Simulation summary

Task: estimate the r²SCAN+rVV10 result for an N atom (bonded to 2 C and Si, and to Cu of the surface; one of 2 alike) of intact adsorbed SiMe2(NMe2)2 on bare Cu(100) surface (adsorbed at an areal density of 0.99/nm²).
Answer: bond length N-C 1.48 Å, bond length N-Si 1.78 Å, bond length N-Cu (to the surface) 2.25 Å and height above the adsorbate-free surface's top heavy atom 2.4 Å

Task: estimate the r²SCAN+rVV10 result for the band of the symmetric Mo-O stretch of O bonded to three Mo (one mode per cell) at the reacting site after the step OMe* → O* + CH3* (earlier: OMe is adsorbed alone) on bare Mo(110) (1.1 nm² cell) (remark: such values missed their lab check in r2SCAN+rVV10; the product may have lower forms).
Answer: harmonic wavenumber 547 cm-1 and harmonic wavenumber with D in place of H 545 cm-1

Task: estimate the ωB97M-V/SMD//B3LYP-D4 result for aqueous-phase silicon–nitrogen bond hydrolysis assisted by NH3 in silicon nitride modeled as the Si(NH2)(OH)2-N(SiH3)2 cluster (associative attack at 1 molar etchant, with 3 more water molecules included explicitly) (remark: this method missed its lab check).
Answer: Gibbs energy of the reactant complex relative to the separated reactants (25 °C) 17.3 kJ/mol, Gibbs energy of the first transition state relative to the separated reactants (Si-O forms and H transfer, 25 °C) 57.3 kJ/mol, Gibbs energy of the first intermediate relative to the separated reactants (adduct, 25 °C) 51.0 kJ/mol, Gibbs energy of the second transition state relative to the separated reactants (H transfer, 25 °C) 68.0 kJ/mol, Gibbs energy of the second intermediate relative to the separated reactants (adduct, 25 °C) 8.8 kJ/mol and Gibbs energy of the third intermediate relative to the separated reactants (adduct, 25 °C) 64.2 kJ/mol

Q: What does HSE06 give for a Ga vacancy with added 3 H near the interface of Al2O3 on GaN(0001) (0.8 Å into the GaN from interface 1, the Ga face, (0001), of GaN against Al2O3) (remark: one site in one model; a metastable level; the defect moves or rebonds away from this site; includes a wider rearrangement of the stack; this method missed its lab check)?
A: The transition level above valence band of GaN (+3/+2) is 1.45 eV.

Task: estimate the PBE0-D3(BJ)/SMD//B3LYP-D4 result for the Si(SiH3)(SnH3)(OH)-SiH3/HF2⁻ etch reaction (SiGeSn cluster model, Si-Si bond breaking, aqueous) (associative attack at 1 molar etchant, with 3 more water molecules included explicitly) (remark: this method missed its lab check; no saddle was found, so a constrained structure stands in for it).
Answer: Gibbs energy of the second transition state relative to the separated reactants (Si-Si breaks, 25 °C) 73.9 kJ/mol

Task: estimate the dielectric-dependent r²SCAN hybrid on r²SCAN geometries result for Cr_Si at the 30° Shockley partial in Si (Fd-3m) (Burgers vector 1/6⟨112⟩, line along ⟨110⟩, glide plane (111), core structure: glide set, with its core atoms paired along the line, one defect per 15.4 Å of line) (remark: the same calculation in r2SCAN missed its lab check).
Answer: binding energy to the dislocation (positive if they attract, Fermi level at mid-gap, charge -1 at the core and 0 in the bulk) 0.59 eV

Task: estimate the LAK on r²SCAN geometries result for an O atom (bonded to 3 In and 1 Zn; 3.84 Å from the defect) at an O vacancy with one H 3.3 Å away (charge -1; as H on metal; the missing O was bonded to 2 In and 2 Zn; the metals nearest to the vacant site are In at 1.6 Å, Zn at 1.8 Å, Zn at 2.0 Å, Zn at 2.3 Å and Zn at 3.6 Å) in amorphous multicomponent oxide with In, Ga and Zn cations in a mole ratio of 5:1:6 (remark: such values missed their lab check; a learned potential made the glass; it may ionize in a larger cell; metals trap two of the electrons, and in HSE06 such forms are almost never as stable as charge +1).
Answer: quadrupole coupling C_Q of ¹⁷O 1.81 MHz

Q: What does HSE06 ΔSCF on r²SCAN+rVV10 geometries give for an N atom (bonded to 2 C and Hf, and to Zr of the surface; one of 2 alike) of intact adsorbed HfCp(NMe2)3 on hydroxylated (-111) surface of monoclinic ZrO2 with 4.5 bridging OH groups per nm² (adsorbed at an areal density of 0.75/nm²) (remark: its lab check passed, but had no case like this; partly dissociated, with a bond stretched by over 18%; at best metastable, as a reacted form is lower; a bond of the surface opens)?
A: The core-level N 1s binding energy (from the vacuum level of the adsorbate-free surface, calibrated to one measured line) is 402.59 eV.

Q: What does r²SCAN-D4//ωB97X-D3(BJ) give for the gas-phase oxidative addition of H2S to Rh(CH2CHCH2)(CO)2 to form RhH(CH2CHCH2)(SH)(CO)2 (remark: the same calculation in ωB97M-V missed its lab check on transition metals' reaction enthalpies; a species has a lower, rearranged form; the path may end in a higher isomer of the product)?
A: The reaction enthalpy at 298 K is 3.9 kJ/mol.

Q: What does optB88-vdW//rev-vdW-DF2 give for Al(CH3CH(CH2)CH3)3 adsorbed on Al/Ni-terminated NiAl(110) precovered with 1.2 iPr-dad per nm² (1.64 nm² cell, iPr-dad: 1,4-diisopropyl-1,4-diazabutadiene) (remark: the same calculation in rev-vdW-DF2 missed its lab check on clean surfaces)?
A: The adsorption energy (negative if bound) is -1.23 eV.

Task: estimate the PBEsol result for an oxygen–antimony defect pair (O_i–Sb_Ge) in diamond-cubic Ge (Fd-3m) (charge state +1, C1 symmetry, experimental lattice parameters).
Answer: mean distance from O to 2 Ge neighbours (for the defect's O, 64-site cell, one k-point) 1.789 Å

Task: estimate the DD-PBE0 on HSE06 geometries result for a vanadium-for-silicon substitution paired with a gallium-for-silicon substitution in 4H-SiC (polytype: 4H, defect charge: -1, total spin: 1/2, sites: hexagonal Si and quasi-cubic Si, approx. defect point group: Cs).
Answer: net spin on all the C atoms -0.05 electrons, net spin on all the Ga atoms 0.00 electrons, net spin on all the Si atoms 0.07 electrons and net spin on all the V atoms 0.98 electrons

Q: What does ωB97M-V/SMD//B3LYP-D4 with no outer waters give for [VO(C4H4O6)(OH)(H2O)2]⁰(aq) (distorted octahedral, singlet, ligand bound by 1 alcohol O and 1 carboxyl O, protonated at alcohol O and carboxyl O; ligand, in any protonation state: L-tartrate)?
A: The intrinsic atomic orbital charge on V is 1.48 e, the intrinsic atomic orbital charge on the L-tartrate ligand is -1.08 e, the intrinsic atomic orbital charge on the hydroxide ligand is -0.30 e, the intrinsic atomic orbital charge on the oxo ligand is -0.43 e, the mean intrinsic atomic orbital charge per water ligand is 0.17 e and the intrinsic atomic orbital charge on the most positive H is 0.447 e.

Task: estimate the r²SCAN on HSE06 geometries result for a lithium–calcium defect pair (Li_i–Ca_Ga) in monoclinic Ga2O3 (charge +1, spin 1/2, on the Ga site with 6 O at a mean 2.00 Å, about C1 symmetry, nucleus: Ga with 4 O at 1.80 to 1.91 Å, 1.91 Å from the atom with the most spin).
Answer: quadrupole coupling eQVzz/h of ⁶⁹Ga 32.0 MHz and net spin on the atom (in its Voronoi cell) -0.006 electrons

Task: estimate the PBE0-D3(BJ) on r²SCAN+rVV10 geometries result for the reaction Ge-Ge + H2O → Ge-OH + H-Ge of one molecule with one Ge-Ge bond in amorphous GeSe (at one 2.5 Å bond picked as typical, with the attacked Ge bonded to 2 Se and 2 Ge, and the leaving Ge to 2 Se and 2 Ge at angles of 92°, 99° and 144° to the bond) (remark: a learned potential made the glass).
Answer: calculated gap of the cell at Γ (before the molecule comes) 1.97 eV, calculated gap of the cell at Γ (with the molecule beside it, before it reacts) 1.94 eV, calculated gap of the cell at Γ (at the transition state) 2.05 eV and calculated gap of the cell at Γ (in the product) 2.02 eV

Q: What does rev-vdW-DF2 give for the band of the symmetric N-H stretch of hydrogen-bonded NH2 bonded to Al and Hf (one mode per cell) at the reacting site after the step N-H* + N-Hf(NH2)3* → (N)2Hf(NH2)2* + NH3 (earlier: HfCl4 binds at N-H and loses Cl as HCl, then NH3 replaces the grafted group's Cl with NH2, releasing HCl (three times)) on AlN(10-10) fully covered with Al–NH2 and N–H groups (one adsorbate per top-layer Al or N) (in-plane cell area of 0.9 nm²) (remark: not checked against measurements; the product may have lower forms)?
A: The infrared intensity (per cell, field normal to the surface) is 0.1 km/mol.

Task: estimate the LAK on r²SCAN geometries result for an O atom (bonded to 2 Ga and 2 Zn; 3.05 Å from the defect) at an O vacancy (charge 0; the missing O was bonded to 1 In, 1 Ga and 2 Zn; nearest metals Zn at 1.7 Å, In at 1.7 Å, Zn at 1.8 Å, Ga at 2.4 Å and Ga at 3.6 Å) in amorphous multicomponent oxide with In, Ga and Zn cations in a mole ratio of 1:4:1 (remark: such values missed their lab check; a learned potential made the glass).
Answer: quadrupole coupling C_Q of ¹⁷O 4.84 MHz

Task: estimate the r²SCAN result for O vacancy decorated with 2 H atoms near the (001) interface of monoclinic HfO2 on amorphous SiO2 (located in the monoclinic-phase HfO2, 5.9 Å off interface #1) (remark: one site in one model; its depth differs with its charge; not checked against measurements).
Answer: passivation reaction energy (negative if exothermic) exchanging atoms with H2 molecules (Fermi level at mid-gap of monoclinic HfO2) -1.51 eV

Task: estimate the r²SCAN+rVV10 result for a rearranged form of hydroxylated tetragonal SrTiO3(001), SrO-ended, with OH that bridge two Sr and lattice OH, after adsorbing 6.6 HCl per nm² (1.21 nm² cell) (remark: a rebuilt layer, which a real surface needn't reach; from a provisional projection).
Answer: mean ICOHP of the intact back bonds to O before the modification (lifted surface Sr bonded to 4 Cl of the added atoms) -1.04 eV and mean ICOHP of the intact back bonds to O after the modification (lifted surface Sr bonded to 4 Cl of the added atoms) -1.09 eV

Task: estimate the rev-vdW-DF2 result for Re_2 cluster on monolayer MoSe2 (lowest-energy isomer identified, without surface reaction) (remark: the same calculation in r2SCAN+rVV10 missed its lab check; rests on an intact structure that is metastable against reacting with the surface).
Answer: binding energy per atom against isolated adatoms (positive if bound) 1.74 eV, energy to detach one atom as an isolated adatom 3.49 eV, energy per atom relative to the bulk metal 4.95 eV and binding energy per atom against free atoms (positive if bound) 3.13 eV

Task: estimate the rev-vdW-DF2 result for a single Ta_Al defect in the first atomic layer of RuAl(110) (Al/Ru termination).
Answer: height of Ta above the clean surface's top atoms 0.01 Å, displacement of Ta from the lattice site 0.01 Å, distance from Ta to the nearest Ru 2.58 Å, distance from Ta to the nearest Al 3.01 Å, Bader charge of Ta 1.02 e and largest displacement of a host atom 0.08 Å

Task: estimate the PBE0-D3(BJ)/SMD//B3LYP-D4 result for the NH3-assisted Ge-Si hydrolysis step in aqueous etching of SiGe (modeled by the GeH(SiH3)2-SiH3 cluster) (extra explicit H2O: 3, etchant: 1 mol/L, pathway: direct, no adduct) (remark: this method missed its lab check; ωB97M-V's barriers for Ge and SiGe are far above those from measured etch rates).
Answer: Gibbs energy barrier at 25 °C (largest rise from the reactants or any minimum reached first) 166.0 kJ/mol and log10 of the Eyring rate per bond in s⁻¹ (25 °C, 1 mol/L of etchant) -16.3

Task: estimate the r²SCAN+rVV10 result for the band of the Hf-C stretch of CH3 bonded to Hf (mixed with the Hf-O stretch of O bonded to C and Hf; one mode per cell) at the reacting site after the step O-H* + Hf(MeCp)2Me(OMe) → O-Hf(MeCp)Me(OMe)* + MeCpH on hydroxylated (101) face of α-cristobalite SiO2 with 4.9 OH nm⁻² present as single silanols (in-plane cell area of 1.6 nm²) (remark: the product may have lower forms).
Answer: mean length of the stretching bonds 2.211 Å, Cartesian force constant between the bond's two atoms (along the bond) 10.2 eV/Å² and share of the named motion in the band 64 %

Task: estimate the r²SCAN+rVV10 result for Mg_6/hydroxylated α-Al2O3(0001) with 15.3 μ-OH per nm² (lowest-energy isomer identified, without surface reaction) (remark: this method missed its lab check).
Answer: binding energy per atom against isolated adatoms (positive if bound) 0.35 eV, energy to detach one atom as an isolated adatom 0.02 eV, energy per atom relative to the bulk metal 0.95 eV, binding energy per atom against free atoms (positive if bound) 0.87 eV, energy to split into adsorbed clusters of 4 and 2 atoms 0.57 eV and energy to split into adsorbed clusters of 3 and 3 atoms 0.45 eV